First-principles data

r2SCAN run on Zn4AgCa in F-43m, Sr(Ca) defect, 1-in-4 replacement finished: length of lattice vector a = 7.475 Å, average distance from the dopant site to its 16 nearest neighbors = 3.220 Å, relative variation of the volume per atom = 2.220 %